First-principles data

monoclinic BaTh₂S₅ (space group P2₁/c) | r2SCAN+rVV10 | bulk over shear modulus: 1.89 | longitudinal sound speed: 4.36 km/s | transverse sound speed: 2.43 km/s | mean sound speed: 2.71 km/s | Debye temperature: 276 K | minimum lattice thermal conductivity: 0.60 W/(m K)
orthorhombic RbI₃ (space group Pnma) | r2SCAN+rVV10 | bulk over shear modulus: 2.14 | longitudinal sound speed: 2.05 km/s | transverse sound speed: 1.10 km/s | mean sound speed: 1.23 km/s | Debye temperature: 105 K | minimum lattice thermal conductivity: 0.19 W/(m K)
V6Fe5Co (space group Immm) | r²SCAN (remark: metallic, and in good metals electrons carry most of the heat) | bulk over shear modulus: 1.46 | longitudinal sound speed: 5.87 km/s | transverse sound speed: 3.51 km/s | mean sound speed: 3.89 km/s | Debye temperature: 500 K | minimum lattice thermal conductivity: 1.3 W/(m K)
monoclinic GeSiON₂ (space group Cm) | r²SCAN | bulk over shear modulus: 1.43 | longitudinal sound speed: 7.79 km/s | transverse sound speed: 4.69 km/s | mean sound speed: 5.18 km/s | Debye temperature: 661 K | minimum lattice thermal conductivity: 1.8 W/(m K)
monoclinic La₇NiRh₄ (space group Cm) | r²SCAN (remark: metallic, and in good metals electrons carry most of the heat) | bulk over shear modulus: 3.84 | longitudinal sound speed: 3.23 km/s | transverse sound speed: 1.42 km/s | mean sound speed: 1.60 km/s | Debye temperature: 158 K | minimum lattice thermal conductivity: 0.37 W/(m K)
SrSn2Cl6·5H2O (space group C2/c) | r2SCAN+rVV10 | bulk over shear modulus: 1.92 | longitudinal sound speed: 3.47 km/s | transverse sound speed: 1.92 km/s | mean sound speed: 2.14 km/s | Debye temperature: 260 K | minimum lattice thermal conductivity: 0.68 W/(m K)
hexagonal Ba₃AsP₂ (space group P-62m) | r2SCAN+rVV10 | bulk over shear modulus: 2.25 | longitudinal sound speed: 3.77 km/s | transverse sound speed: 1.99 km/s | mean sound speed: 2.23 km/s | Debye temperature: 205 K | minimum lattice thermal conductivity: 0.41 W/(m K)
monoclinic Cs₂Bi₂US₆ (space group C2/m) | r2SCAN+rVV10 | bulk over shear modulus: 2.00 | longitudinal sound speed: 3.33 km/s | transverse sound speed: 1.82 km/s | mean sound speed: 2.03 km/s | Debye temperature: 191 K | minimum lattice thermal conductivity: 0.38 W/(m K)